First-principles data

NiZnGe (P4/nmm) | hybrid DFT (HSE06) (remark: doubtful: it includes the strain energy of another functional's geometry) | formation energy -0.18 eV per atom
ReSeS (P2/m) | SCAN+rVV10 (remark: doubtful: it includes the strain energy of another functional's geometry) | formation energy -0.39 eV per atom
K2ThI2Br4 (C2/m) | r²SCAN+D3(BJ) | formation energy -2.05 eV per atom
CaBiSbTiO6 (R3) | r²SCAN+D3(BJ)-ATM | formation energy -2.30 eV per atom
Rh2InSn (P4/mmm) | RPA@r²SCAN | formation energy -0.46 eV per atom
Al7P2As3Bi2 (R3m) | SCAN (remark: doubtful: it includes the strain energy of another functional's geometry) | formation energy -0.37 eV per atom
CsCaLaBr6 (P312) | r²SCAN+SOC | formation energy -2.37 eV per atom
Zr2InS (R3m) | PET-MAD-S 1.6 (machine-learned potential) (remark: doubtful: it relaxed to a cell whose proportions differ from the given one's by over 8%) | formation energy -1.07 eV per atom